Relaxed structures from a DFT study of Sb on Pt's site at the 1/2⟨110⟩ 60° dislocation in Pt (Fm-3m)

They can include metastable forms and reference structures, such as a clean host or a free molecule. Learned potentials proposed many of the starting structures, and made any amorphous part.

The defect in the dipole's cell (Pt629Sb), relaxed in PBEsol with the first 423 atoms held:
630
Lattice="42.2779 0 -0.6929 1.1936 27.1104 0.6847 0 0 8.3149" pbc="T T T"
Pt 40.86 10.074 -0.264
Pt 42.398 12.442 -0.335
Pt 39.259 14.587 -0.259
Pt 14.929 1.365 -0.198
Pt 39.349 7.726 -0.17
Pt 36.134 9.88 -0.16
Pt 37.696 12.225 -0.211
Pt 41.211 3.319 -0.053
Pt 37.839 5.403 -0.083
Pt 34.557 14.402 -0.139
Pt 34.724 0.798 -0.013
Pt 39.685 1.034 0.012
Pt 36.293 3.096 -0.031
Pt 32.961 19.008 -0.016
Pt 28.44 18.987 0.079
Pt 30.981 21.285 0.077
Pt 6.497 8.136 0.16
Pt 23.827 19.183 0.162
Pt 19.104 19.406 0.208
Pt 25.807 21.382 0.175
Pt 20.867 21.591 0.25
Pt 27.601 23.53 0.167
Pt 3.283 10.302 0.276
Pt 32.673 23.462 0.268
Pt 22.611 23.738 0.27
Pt 1.832 7.935 0.397
Pt 3.902 3.552 0.641
Pt 0.425 5.613 0.55
Pt 34.325 25.638 0.584
Pt 2.385 1.282 0.67
Pt 5.384 5.79 0.67
Pt 7.409 1.505 0.841
Pt 36.349 21.351 0.757
Pt 37.831 23.591 0.782
Pt 42.799 23.824 0.782
Pt 39.347 25.862 0.753
Pt 41.306 21.53 0.872
Pt 39.896 19.208 1.022
Pt 40.049 12.33 1.115
Pt 41.607 14.702 1.062
Pt 38.444 16.842 1.143
Pt 12.444 1.446 1.191
Pt 9.064 3.68 1.159
Pt 41.734 7.829 1.162
Pt 38.498 9.97 1.181
Pt 35.341 12.139 1.224
Pt 36.91 14.479 1.191
Pt 14.135 3.605 1.255
Pt 40.266 5.507 1.277
Pt 10.762 5.854 1.346
Pt 36.963 7.631 1.253
Pt 13.284 8.148 1.343
Pt 33.757 16.672 1.294
Pt 35.228 19.006 1.259
Pt 37.2 0.908 1.405
Pt 42.171 1.156 1.377
Pt 38.747 3.204 1.353
Pt 8.763 8.133 1.436
Pt 30.706 18.963 1.42
Pt 2.049 26.11 1.411
Pt 7.009 26.345 1.436
Pt 10.299 10.499 1.458
Pt 11.866 12.784 1.473
Pt 13.451 15.044 1.499
Pt 8.742 15.061 1.545
Pt 15.062 17.283 1.539
Pt 10.327 17.362 1.539
Pt 26.149 19.072 1.509
Pt 7.154 19.589 1.536
Pt 28.346 21.308 1.51
Pt 3.893 21.74 1.505
Pt 8.726 21.892 1.52
Pt 30.121 23.47 1.534
Pt 5.439 24.047 1.453
Pt 5.625 10.413 1.583
Pt 7.17 12.741 1.56
Pt 4.032 14.919 1.631
Pt 5.595 17.263 1.58
Pt 21.477 19.298 1.577
Pt 2.381 19.417 1.591
Pt 16.719 19.502 1.596
Pt 11.931 19.631 1.558
Pt 33.658 21.317 1.557
Pt 23.322 21.483 1.603
Pt 13.566 21.857 1.617
Pt 25.098 23.625 1.606
Pt 10.327 24.161 1.561
Pt 4.186 8.041 1.68
Pt 0.937 10.184 1.742
Pt 2.468 12.557 1.679
Pt 0.869 17.07 1.684
Pt 18.426 21.693 1.653
Pt 20.14 23.853 1.695
Pt 15.229 24.049 1.711
Pt 11.971 26.372 1.709
Pt 16.908 26.219 1.792
Pt 2.878 5.714 1.933
Pt 1.406 3.435 2.005
Pt 35.275 23.471 2.022
Pt 4.893 1.414 2.082
Pt 36.84 25.73 2.113
Pt 41.839 25.987 2.124
Pt 6.46 3.672 2.175
Pt 40.326 23.708 2.189
Pt 42.273 19.314 2.337
Pt 38.853 21.428 2.261
Pt 42.398 12.442 2.437
Pt 40.791 16.959 2.449
Pt 9.943 1.492 2.474
Pt 40.859 10.074 2.507
Pt 39.259 14.587 2.513
Pt 37.541 19.102 2.509
Pt 14.929 1.365 2.573
Pt 8.079 5.824 2.644
Pt 39.349 7.726 2.602
Pt 36.134 9.88 2.612
Pt 37.696 12.225 2.561
Pt 34.557 14.402 2.632
Pt 36.102 16.73 2.608
Pt 36.293 3.096 2.741
Pt 41.211 3.319 2.719
Pt 11.615 3.668 2.662
Pt 37.839 5.403 2.688
Pt 13.394 5.828 2.683
Pt 34.724 0.798 2.759
Pt 39.685 1.034 2.783
Pt 11.017 8.177 2.773
Pt 12.629 10.482 2.798
Pt 14.214 12.732 2.826
Pt 32.961 19.008 2.756
Pt 30.98 21.285 2.848
Pt 2.986 23.939 2.84
Pt 4.534 26.236 2.789
Pt 6.497 8.136 2.932
Pt 7.97 10.47 2.898
Pt 9.519 12.784 2.899
Pt 15.803 14.967 2.87
Pt 11.096 15.078 2.904
Pt 17.423 17.193 2.923
Pt 7.96 17.331 2.938
Pt 12.695 17.344 2.923
Pt 28.44 18.987 2.851
Pt 23.827 19.183 2.934
Pt 4.767 19.512 2.939
Pt 9.541 19.634 2.925
Pt 25.807 21.382 2.947
Pt 1.466 21.637 2.916
Pt 6.312 21.83 2.886
Pt 11.142 21.902 2.95
Pt 27.601 23.53 2.939
Pt 7.883 24.131 2.87
Pt 9.486 26.403 2.935
Pt 3.283 10.302 3.048
Pt 4.817 12.664 3.001
Pt 6.387 15.004 2.968
Pt 3.231 17.173 3.01
Pt 19.104 19.406 2.98
Pt 14.325 19.58 2.967
Pt 20.867 21.591 3.021
Pt 15.994 21.783 3.035
Pt 32.672 23.462 3.04
Pt 22.611 23.738 3.042
Pt 12.779 24.121 3.044
Pt 1.679 14.814 3.077
Pt 17.681 23.958 3.103
Pt 1.832 7.935 3.169
Pt 14.443 26.308 3.173
Pt 0.425 5.613 3.322
Pt 2.385 1.282 3.441
Pt 3.902 3.552 3.412
Pt 5.385 5.79 3.442
Pt 34.325 25.638 3.356
Pt 36.348 21.351 3.529
Pt 39.347 25.862 3.524
Pt 7.409 1.505 3.613
Pt 41.306 21.53 3.643
Pt 37.831 23.591 3.554
Pt 42.799 23.824 3.553
Pt 41.607 14.702 3.833
Pt 39.896 19.208 3.794
Pt 9.064 3.68 3.931
Pt 41.734 7.829 3.933
Pt 40.049 12.33 3.886
Pt 38.444 16.842 3.915
Pt 12.444 1.446 3.963
Pt 14.135 3.605 4.027
Pt 40.266 5.507 4.048
Pt 36.963 7.631 4.025
Pt 38.498 9.97 3.953
Pt 35.341 12.139 3.996
Pt 36.91 14.479 3.962
Pt 35.228 19.006 4.031
Pt 42.171 1.156 4.149
Pt 38.747 3.204 4.125
Pt 10.763 5.854 4.118
Pt 13.284 8.148 4.114
Pt 33.757 16.672 4.065
Pt 37.2 0.908 4.177
Pt 8.763 8.133 4.208
Pt 10.299 10.499 4.23
Pt 11.866 12.784 4.245
Pt 30.706 18.963 4.192
Pt 5.439 24.047 4.225
Pt 2.049 26.11 4.182
Pt 7.009 26.345 4.208
Pt 7.17 12.741 4.331
Pt 13.451 15.044 4.271
Pt 8.742 15.061 4.316
Pt 15.062 17.283 4.311
Pt 10.327 17.362 4.311
Pt 26.149 19.072 4.281
Pt 21.477 19.298 4.349
Pt 7.153 19.589 4.308
Pt 11.931 19.631 4.33
Pt 28.345 21.308 4.282
Pt 33.657 21.317 4.329
Pt 3.893 21.74 4.277
Pt 8.726 21.892 4.292
Pt 30.12 23.47 4.306
Pt 10.327 24.161 4.332
Pt 5.625 10.413 4.355
Pt 2.468 12.557 4.45
Pt 4.032 14.919 4.403
Pt 5.595 17.263 4.352
Pt 2.381 19.417 4.362
Pt 16.719 19.502 4.367
Pt 23.322 21.483 4.375
Pt 18.426 21.693 4.425
Pt 13.566 21.857 4.389
Pt 25.097 23.625 4.377
Pt 4.186 8.041 4.452
Pt 0.937 10.184 4.514
Pt 0.869 17.07 4.456
Pt 20.14 23.853 4.467
Pt 15.229 24.049 4.482
Pt 11.971 26.372 4.48
Pt 16.908 26.219 4.564
Pt 2.878 5.714 4.705
Pt 1.406 3.435 4.777
Pt 35.275 23.471 4.794
Pt 4.894 1.414 4.854
Pt 6.46 3.672 4.947
Pt 36.84 25.729 4.884
Pt 41.839 25.987 4.895
Pt 38.853 21.428 5.033
Pt 40.325 23.708 4.96
Pt 42.273 19.314 5.109
Pt 9.943 1.492 5.246
Pt 42.398 12.442 5.208
Pt 40.791 16.959 5.22
Pt 14.929 1.365 5.345
Pt 40.859 10.074 5.279
Pt 37.696 12.225 5.332
Pt 39.259 14.587 5.284
Pt 37.541 19.102 5.281
Pt 11.615 3.668 5.433
Pt 8.079 5.824 5.416
Pt 39.349 7.726 5.373
Pt 36.134 9.88 5.384
Pt 34.557 14.402 5.404
Pt 36.102 16.73 5.38
Pt 34.724 0.798 5.53
Pt 36.293 3.096 5.513
Pt 41.211 3.319 5.491
Pt 37.839 5.403 5.46
Pt 13.394 5.828 5.455
Pt 11.017 8.177 5.545
Pt 32.961 19.008 5.528
Pt 39.685 1.034 5.555
Pt 12.629 10.482 5.569
Pt 14.214 12.732 5.597
Pt 15.803 14.967 5.641
Pt 28.44 18.987 5.622
Pt 30.98 21.285 5.62
Pt 2.986 23.939 5.612
Pt 7.883 24.131 5.642
Pt 4.534 26.236 5.56
Pt 6.497 8.136 5.703
Pt 7.97 10.47 5.67
Pt 9.519 12.784 5.67
Pt 6.387 15.004 5.739
Pt 11.096 15.078 5.675
Pt 17.423 17.193 5.695
Pt 7.96 17.331 5.71
Pt 12.695 17.344 5.695
Pt 23.827 19.183 5.705
Pt 4.767 19.512 5.711
Pt 9.541 19.634 5.697
Pt 14.325 19.58 5.739
Pt 25.806 21.382 5.718
Pt 1.465 21.637 5.688
Pt 6.312 21.83 5.658
Pt 11.142 21.902 5.722
Pt 27.6 23.529 5.711
Pt 9.486 26.403 5.706
Pt 3.283 10.302 5.819
Pt 4.817 12.664 5.772
Pt 1.679 14.814 5.848
Pt 3.231 17.173 5.782
Pt 19.104 19.406 5.751
Pt 20.867 21.591 5.793
Pt 15.994 21.783 5.807
Pt 32.672 23.462 5.812
Pt 22.61 23.738 5.813
Pt 12.779 24.121 5.815
Pt 1.832 7.935 5.94
Pt 17.68 23.958 5.875
Pt 14.443 26.308 5.944
Pt 0.425 5.613 6.093
Pt 34.325 25.638 6.127
Pt 2.385 1.282 6.213
Pt 3.902 3.552 6.184
Pt 5.385 5.79 6.213
Pt 36.348 21.351 6.3
Pt 37.831 23.591 6.326
Pt 42.799 23.824 6.325
Pt 39.347 25.862 6.296
Pt 7.409 1.505 6.384
Pt 41.306 21.53 6.415
Pt 41.607 14.702 6.605
Pt 39.896 19.208 6.565
Pt 12.444 1.446 6.735
Pt 9.064 3.68 6.702
Pt 41.734 7.829 6.705
Pt 38.498 9.97 6.725
Pt 40.049 12.33 6.658
Pt 36.91 14.479 6.734
Pt 38.444 16.842 6.686
Pt 14.135 3.605 6.798
Pt 40.266 5.507 6.82
Pt 36.963 7.631 6.797
Pt 35.341 12.139 6.768
Pt 33.757 16.672 6.837
Pt 35.228 19.006 6.802
Pt 37.2 0.908 6.948
Pt 42.171 1.156 6.921
Pt 38.747 3.204 6.897
Pt 10.762 5.854 6.889
Pt 13.284 8.148 6.886
Pt 8.763 8.133 6.98
Pt 10.299 10.499 7.002
Pt 11.866 12.784 7.017
Pt 13.451 15.044 7.042
Pt 30.706 18.962 6.963
Pt 3.893 21.74 7.048
Pt 5.439 24.047 6.996
Pt 2.049 26.11 6.954
Pt 7.009 26.345 6.979
Pt 5.625 10.413 7.126
Pt 7.17 12.741 7.103
Pt 8.742 15.061 7.088
Pt 5.595 17.263 7.123
Pt 15.062 17.283 7.083
Pt 10.327 17.362 7.083
Pt 26.149 19.072 7.053
Pt 21.477 19.298 7.12
Pt 2.381 19.417 7.134
Pt 16.719 19.502 7.139
Pt 7.153 19.589 7.08
Pt 11.931 19.631 7.101
Pt 28.345 21.308 7.054
Pt 33.657 21.317 7.101
Pt 23.322 21.483 7.147
Pt 8.726 21.892 7.063
Pt 30.12 23.47 7.078
Pt 25.097 23.625 7.149
Pt 10.327 24.161 7.104
Pt 4.186 8.041 7.224
Pt 2.468 12.557 7.222
Pt 4.032 14.919 7.174
Pt 0.869 17.07 7.227
Pt 18.426 21.693 7.196
Pt 13.566 21.857 7.16
Pt 20.14 23.853 7.239
Pt 0.937 10.184 7.286
Pt 15.229 24.049 7.254
Pt 16.908 26.219 7.336
Pt 11.971 26.372 7.252
Pt 1.406 3.435 7.549
Pt 2.878 5.714 7.477
Pt 4.893 1.414 7.625
Pt 35.275 23.471 7.566
Pt 6.46 3.672 7.718
Pt 40.325 23.708 7.732
Pt 36.84 25.729 7.656
Pt 41.839 25.987 7.667
Pt 38.853 21.428 7.804
Pt 42.273 19.314 7.88
Pt 9.943 1.492 8.018
Pt 40.791 16.959 7.992
Pt 37.541 19.102 8.053
Pt 11.615 3.668 8.205
Pt 8.079 5.824 8.187
Pt 13.393 5.828 8.227
Pt 36.102 16.73 8.152
Pt 11.017 8.177 8.317
Pt 12.629 10.482 8.341
Pt 4.533 26.236 8.332
Pt 7.97 10.47 8.442
Pt 14.214 12.732 8.369
Pt 9.519 12.784 8.442
Pt 15.803 14.967 8.413
Pt 11.096 15.078 8.447
Pt 6.312 21.83 8.429
Pt 2.986 23.939 8.384
Pt 7.883 24.131 8.414
Pt 4.817 12.664 8.544
Pt 6.387 15.004 8.511
Pt 17.423 17.193 8.467
Pt 7.96 17.331 8.482
Pt 12.695 17.344 8.467
Pt 4.767 19.512 8.483
Pt 9.541 19.634 8.468
Pt 14.325 19.58 8.511
Pt 1.465 21.637 8.46
Pt 11.142 21.902 8.493
Pt 9.485 26.403 8.478
Pt 1.679 14.814 8.62
Pt 3.231 17.173 8.554
Pt 15.994 21.783 8.578
Pt 17.68 23.958 8.647
Pt 12.779 24.121 8.587
Pt 14.443 26.308 8.716
Pt 24.829 0.908 -0.379
Pt 29.767 0.761 -0.287
Pt 26.517 3.064 -0.306
Pt 28.175 5.274 -0.201
Pt 23.307 5.438 -0.241
Pt 25.011 7.632 -0.175
Pt 31.409 2.977 -0.14
Pt 33.012 5.248 -0.097
Pt 29.822 7.507 -0.14
Pt 34.582 7.553 -0.113
Pt 31.408 9.78 -0.116
Pt 26.669 9.857 -0.116
Pt 28.277 12.094 -0.073
Pt 32.986 12.082 -0.122
Pt 29.862 14.355 -0.05
Pt 23.57 12.294 -0.043
Pt 25.169 14.505 0.015
Pt 31.429 16.642 -0.037
Pt 20.487 14.745 0.065
Pt 26.77 16.728 0.054
Pt 22.11 16.967 0.122
Pt 29.294 25.685 0.23
Pt 24.325 25.874 0.275
Pt 19.375 26.111 0.374
Pt 27.295 0.819 1.017
Pt 22.358 1.018 1.039
Pt 17.405 1.257 1.141
Pt 28.957 3.011 1.145
Pt 24.055 3.166 1.079
Pt 19.12 3.392 1.146
Pt 25.746 5.329 1.142
Pt 30.597 5.235 1.242
Pt 20.861 5.541 1.166
Pt 15.927 5.751 1.245
Pt 27.421 7.552 1.221
Pt 22.606 7.729 1.206
Pt 32.249 0.738 1.26
Pt 33.85 3.01 1.324
Pt 35.422 5.311 1.308
Pt 32.198 7.507 1.27
Pt 17.891 7.948 1.261
Pt 29.039 9.796 1.273
Pt 33.771 9.812 1.256
Pt 24.298 9.956 1.272
Pt 19.609 10.17 1.303
Pt 30.633 12.064 1.292
Pt 25.924 12.174 1.33
Pt 32.21 14.358 1.294
Pt 14.956 10.408 1.369
Pt 21.232 12.398 1.365
Pt 16.557 12.637 1.412
Pt 27.515 14.407 1.37
Pt 22.827 14.621 1.428
Pt 29.099 16.658 1.395
Pt 18.148 14.861 1.469
Pt 24.442 16.841 1.478
Pt 19.771 17.085 1.527
Pt 26.806 25.767 1.617
Pt 31.794 25.646 1.722
Pt 21.847 25.991 1.712
Pt 24.826 0.91 2.394
Pt 29.765 0.762 2.484
Pt 19.875 1.13 2.474
Pt 26.508 3.077 2.475
Pt 21.577 3.262 2.49
Pt 23.291 5.423 2.532
Pt 31.406 2.979 2.631
Pt 16.636 3.507 2.586
Pt 28.176 5.272 2.573
Pt 18.408 5.648 2.587
Pt 29.809 7.508 2.637
Sb 25.012 7.631 2.598
Pt 20.243 7.836 2.617
Pt 32.986 12.082 2.649
Pt 33.009 5.249 2.674
Pt 34.58 7.553 2.657
Pt 15.572 8.061 2.684
Pt 31.405 9.78 2.656
Pt 26.672 9.86 2.662
Pt 21.945 10.057 2.672
Pt 17.282 10.295 2.718
Pt 28.284 12.108 2.7
Pt 23.574 12.282 2.733
Pt 29.866 14.364 2.721
Pt 31.43 16.644 2.735
Pt 18.896 12.518 2.773
Pt 25.17 14.501 2.786
Pt 20.488 14.742 2.835
Pt 26.77 16.729 2.826
Pt 22.11 16.964 2.892
Pt 29.293 25.687 3.001
Pt 24.324 25.873 3.047
Pt 19.372 26.11 3.146
Pt 27.294 0.82 3.785
Pt 22.356 1.017 3.812
Pt 17.406 1.258 3.914
Pt 28.958 3.01 3.919
Pt 24.052 3.166 3.854
Pt 19.121 3.392 3.919
Pt 25.743 5.339 3.926
Pt 20.861 5.542 3.941
Pt 32.249 0.739 4.031
Pt 30.596 5.236 4.016
Pt 15.927 5.751 4.017
Pt 32.198 7.508 4.039
Pt 27.431 7.553 4.009
Pt 22.611 7.732 3.991
Pt 17.891 7.949 4.03
Pt 29.04 9.796 4.047
Pt 33.771 9.813 4.027
Pt 33.85 3.011 4.095
Pt 35.422 5.312 4.079
Pt 24.295 9.97 4.061
Pt 19.609 10.172 4.077
Pt 14.956 10.408 4.14
Pt 30.633 12.065 4.064
Pt 25.924 12.176 4.104
Pt 21.233 12.399 4.138
Pt 27.515 14.406 4.142
Pt 32.21 14.359 4.066
Pt 16.557 12.638 4.183
Pt 22.827 14.623 4.198
Pt 18.148 14.862 4.239
Pt 29.099 16.657 4.168
Pt 24.442 16.841 4.249
Pt 19.771 17.085 4.298
Pt 26.805 25.767 4.388
Pt 31.794 25.646 4.493
Pt 21.846 25.991 4.485
Pt 24.828 0.909 5.166
Pt 19.886 1.139 5.246
Pt 29.768 0.761 5.254
Pt 26.516 3.066 5.252
Pt 21.595 3.279 5.263
Pt 28.176 5.274 5.347
Pt 23.305 5.438 5.309
Pt 31.409 2.978 5.403
Pt 16.638 3.508 5.357
Pt 33.012 5.249 5.444
Pt 18.408 5.65 5.359
Pt 29.825 7.507 5.418
Pt 25.013 7.637 5.366
Pt 34.583 7.554 5.428
Pt 20.232 7.838 5.395
Pt 31.409 9.78 5.427
Pt 26.668 9.857 5.434
Pt 21.946 10.061 5.447
Pt 32.986 12.083 5.421
Pt 15.57 8.06 5.454
Pt 17.28 10.296 5.489
Pt 28.277 12.094 5.472
Pt 23.57 12.297 5.513
Pt 18.895 12.521 5.544
Pt 29.862 14.355 5.493
Pt 31.429 16.642 5.506
Pt 25.169 14.505 5.559
Pt 20.487 14.746 5.606
Pt 26.77 16.728 5.597
Pt 22.11 16.968 5.664
Pt 29.294 25.685 5.772
Pt 24.324 25.873 5.818
Pt 19.374 26.111 5.918
Pt 27.302 0.807 6.557
Pt 22.361 1.02 6.583
Pt 24.061 3.17 6.624
Pt 17.41 1.259 6.685
Pt 28.962 3.009 6.689
Pt 19.125 3.395 6.69
Pt 25.746 5.345 6.695
Pt 20.864 5.545 6.711
Pt 32.25 0.738 6.803
Pt 30.6 5.234 6.787
Pt 15.924 5.75 6.788
Pt 32.212 7.508 6.813
Pt 27.414 7.555 6.77
Pt 22.618 7.733 6.757
Pt 17.88 7.948 6.803
Pt 29.04 9.792 6.817
Pt 33.773 9.815 6.799
Pt 24.3 9.951 6.82
Pt 19.607 10.175 6.848
Pt 30.632 12.062 6.835
Pt 32.209 14.358 6.838
Pt 33.851 3.011 6.867
Pt 35.422 5.312 6.851
Pt 14.956 10.408 6.912
Pt 25.921 12.174 6.874
Pt 21.23 12.404 6.91
Pt 27.514 14.404 6.914
Pt 29.099 16.655 6.939
Pt 16.557 12.638 6.955
Pt 22.824 14.634 6.971
Pt 18.148 14.863 7.012
Pt 24.443 16.845 7.021
Pt 19.771 17.086 7.07
Pt 26.804 25.765 7.16
Pt 31.794 25.646 7.265
Pt 21.848 25.993 7.256
Pt 19.886 1.139 8.017
Pt 21.596 3.279 8.033
Pt 16.638 3.508 8.128
Pt 18.407 5.649 8.131
Pt 20.229 7.836 8.152
Pt 15.57 8.06 8.228
Pt 21.946 10.059 8.213
Pt 17.28 10.295 8.262
Pt 18.895 12.52 8.316

The defect in the perfect supercell (Pt242Sb), relaxed in PBEsol with the first 39 atoms held:
243
Lattice="21.6026 0 1.3858 12.0015 20.3671 1.3858 0 0 8.3149" pbc="T T T"
Pt 7.201 6.789 1.386
Pt 8.801 9.052 1.386
Pt 8.001 4.526 2.772
Pt 9.601 6.789 2.772
Pt 6.401 9.052 2.772
Pt 11.201 9.052 2.772
Pt 25.603 9.052 2.772
Pt 17.602 11.315 2.772
Pt 22.403 11.315 2.772
Pt 19.202 13.578 2.772
Pt 20.803 15.841 2.772
Pt 7.201 6.789 4.157
Pt 8.801 9.052 4.157
Pt 20.002 11.315 4.157
Pt 21.603 13.578 4.157
Pt 8.001 4.526 5.543
Pt 9.601 6.789 5.543
Pt 6.401 9.052 5.543
Pt 11.201 9.052 5.543
Pt 25.603 9.052 5.543
Pt 17.602 11.315 5.543
Pt 22.403 11.315 5.543
Pt 19.202 13.578 5.543
Pt 20.803 15.841 5.543
Pt 7.201 6.789 6.929
Pt 8.801 9.052 6.929
Pt 20.002 11.315 6.929
Pt 21.603 13.578 6.929
Pt 8.001 4.526 8.315
Pt 9.601 6.789 8.315
Pt 6.401 9.052 8.315
Pt 11.201 9.052 8.315
Pt 25.603 9.052 8.315
Pt 17.602 11.315 8.315
Pt 22.403 11.315 8.315
Pt 19.202 13.578 8.315
Pt 20.803 15.841 8.315
Pt 20.002 11.315 9.701
Pt 21.603 13.578 9.701
Pt 0.02 -0.002 0.006
Pt 2.422 -0.001 1.392
Pt 7.208 0.001 1.385
Pt 11.995 0 1.383
Pt 16.785 0.001 1.39
Pt 4.007 2.264 1.385
Pt 8.803 2.265 1.385
Pt 13.598 2.264 1.385
Pt 18.396 2.28 1.389
Pt 5.602 4.527 1.385
Pt 10.402 4.527 1.385
Pt 15.201 4.531 1.385
Pt 12.001 6.789 1.385
Pt 16.8 6.797 1.384
Pt 13.6 9.052 1.385
Pt 10.401 11.312 1.386
Pt 15.204 11.314 1.385
Pt 12.004 13.57 1.384
Pt 13.604 15.836 1.387
Pt 4.822 0 2.771
Pt 9.599 0 2.77
Pt 14.38 0.001 2.778
Pt 19.206 -0.001 2.769
Pt 1.606 2.261 2.771
Pt 6.406 2.266 2.771
Pt 11.199 2.265 2.77
Pt 15.995 2.268 2.77
Pt 20.806 2.268 2.774
Pt 3.201 4.526 2.771
Pt 12.8 4.527 2.77
Pt 17.595 4.548 2.777
Pt 22.404 4.527 2.771
Pt 4.801 6.789 2.772
Pt 14.399 6.792 2.769
Pt 19.202 6.796 2.771
Pt 24.004 6.79 2.771
Pt 16 9.057 2.77
Pt 20.804 9.053 2.771
Pt 8 11.314 2.772
Pt 12.803 11.309 2.771
Pt 27.203 11.313 2.772
Pt 9.602 13.571 2.772
Pt 14.405 13.574 2.77
Pt 24.002 13.577 2.772
Pt 28.802 13.575 2.772
Pt 11.21 15.819 2.779
Pt 16.004 15.84 2.771
Pt 25.602 15.839 2.771
Pt 30.404 15.833 2.772
Pt 12.811 18.097 2.774
Pt 17.608 18.103 2.77
Pt 22.402 18.103 2.771
Pt 27.199 18.102 2.771
Pt 32.015 18.085 2.778
Pt 2.424 -0.001 4.149
Pt 7.204 0 4.158
Pt 11.981 0 4.157
Pt 16.796 0.003 4.154
Pt 4.006 2.264 4.156
Pt 8.802 2.264 4.157
Pt 13.594 2.265 4.156
Pt 18.399 2.272 4.154
Pt 5.6 4.527 4.157
Pt 10.401 4.527 4.157
Pt 15.197 4.532 4.155
Pt 20 4.532 4.156
Pt 12 6.789 4.157
Pt 16.795 6.809 4.156
Pt 21.603 6.79 4.157
Pt 13.601 9.05 4.157
Pt 18.404 9.057 4.157
Pt 23.203 9.052 4.158
Pt 10.4 11.309 4.157
Pt 15.202 11.316 4.157
Pt 24.803 11.315 4.158
Pt 12.009 13.557 4.157
Pt 16.803 13.578 4.157
Pt 26.403 13.577 4.157
Pt 13.607 15.834 4.158
Pt 18.403 15.84 4.157
Pt 23.204 15.84 4.157
Pt 28.004 15.84 4.157
Pt 15.211 18.101 4.157
Pt 20.003 18.103 4.157
Pt 24.798 18.103 4.157
Pt 29.603 18.099 4.158
Pt 12.009 20.363 4.157
Pt 0.018 -0.002 5.535
Pt 4.808 0 5.544
Pt 9.596 -0.001 5.543
Pt 14.381 0.001 5.534
Pt 19.2 0 5.542
Pt 1.605 2.265 5.541
Pt 6.403 2.264 5.543
Pt 11.197 2.264 5.543
Pt 15.994 2.269 5.537
Pt 20.804 2.267 5.539
Pt 3.202 4.528 5.542
Pt 12.8 4.527 5.542
Pt 17.594 4.548 5.533
Pt 22.403 4.527 5.542
Pt 4.803 6.79 5.542
Pt 14.399 6.792 5.543
Pt 19.202 6.796 5.541
Pt 24.004 6.789 5.543
Pt 16 9.057 5.543
Pt 20.803 9.053 5.543
Pt 8 11.314 5.543
Pt 12.803 11.309 5.544
Pt 27.203 11.315 5.543
Pt 9.602 13.571 5.542
Pt 14.405 13.574 5.544
Pt 24.003 13.578 5.543
Pt 28.803 13.577 5.543
Pt 11.209 15.819 5.535
Pt 16.004 15.839 5.543
Pt 25.603 15.841 5.543
Pt 30.407 15.834 5.542
Pt 12.809 18.098 5.541
Pt 17.606 18.102 5.543
Pt 22.399 18.101 5.542
Pt 27.199 18.105 5.541
Pt 32.009 18.095 5.543
Pt 2.409 0 6.927
Pt 7.203 0 6.929
Pt 11.995 -0.001 6.929
Pt 16.783 0.001 6.919
Pt 4.003 2.264 6.928
Pt 8.801 2.264 6.929
Pt 13.596 2.263 6.927
Pt 18.392 2.282 6.919
Pt 5.601 4.527 6.929
Pt 10.401 4.527 6.929
Pt 15.2 4.53 6.926
Pt 20.003 4.533 6.926
Pt 12 6.789 6.929
Pt 16.8 6.796 6.929
Pt 21.604 6.792 6.928
Pt 13.6 9.052 6.929
Pt 18.403 9.055 6.928
Pt 23.203 9.054 6.928
Pt 10.401 11.312 6.929
Pt 15.203 11.314 6.929
Pt 24.803 11.315 6.928
Pt 12.003 13.569 6.929
Pt 16.803 13.578 6.93
Pt 26.402 13.577 6.929
Pt 13.604 15.835 6.928
Pt 18.402 15.84 6.929
Pt 23.202 15.84 6.929
Pt 28.002 15.839 6.927
Pt 15.207 18.103 6.927
Pt 20.002 18.102 6.929
Pt 24.797 18.103 6.928
Pt 29.601 18.099 6.923
Pt 4.808 0 8.313
Pt 9.6 0 8.314
Pt 14.394 -0.001 8.314
Sb 19.203 -0.001 8.313
Pt 1.607 2.265 8.315
Pt 6.404 2.264 8.314
Pt 11.2 2.264 8.314
Pt 15.993 2.269 8.312
Pt 20.811 2.274 8.314
Pt 3.203 4.529 8.315
Pt 12.803 4.526 8.313
Pt 17.6 4.535 8.313
Pt 22.413 4.541 8.314
Pt 4.803 6.79 8.316
Pt 14.4 6.791 8.314
Pt 19.204 6.793 8.314
Pt 24.009 6.797 8.315
Pt 16.001 9.054 8.314
Pt 20.803 9.054 8.314
Pt 8 11.313 8.315
Pt 12.803 11.312 8.314
Pt 27.202 11.312 8.314
Pt 9.6 13.574 8.314
Pt 14.403 13.576 8.315
Pt 24.001 13.577 8.314
Pt 28.801 13.574 8.314
Pt 11.204 15.831 8.314
Pt 16.002 15.841 8.315
Pt 25.601 15.838 8.314
Pt 30.403 15.833 8.312
Pt 12.812 18.097 8.315
Pt 17.604 18.103 8.314
Pt 22.401 18.103 8.314
Pt 27.198 18.101 8.312
Pt 32.012 18.085 8.307
Pt 20.004 4.533 9.7
Pt 21.605 6.792 9.7
Pt 18.403 9.055 9.7
Pt 23.204 9.055 9.701
Pt 24.802 11.314 9.701
Pt 16.803 13.578 9.7
Pt 26.398 13.569 9.7
Pt 18.403 15.84 9.7
Pt 23.203 15.839 9.7
Pt 27.994 15.826 9.7
Pt 15.208 18.103 9.701
Pt 20.004 18.103 9.7
Pt 24.801 18.102 9.7
Pt 29.597 18.092 9.698
